an extra Na atom in amorphous HfSiO4, charge +1, mean over cells by RPA on r²SCAN's orbitals (remark: not checked against measurements; a learned potential made the glass; a lower path may be missing; from 1 of 3 cells) -> r2SCAN-referenced change in the barrier to diffuse 10 Å away from the lowest site 0.00 eV
extra Ag atom in amorphous sp²-bonded BN, charge q = +1, average of all cells by RPA on r²SCAN's orbitals (remark: not checked against measurements; the glass is a bond-switching model; from 1 of 3 cells) -> r2SCAN-referenced change in the barrier to diffuse 10 Å away from the lowest site 0.00 eV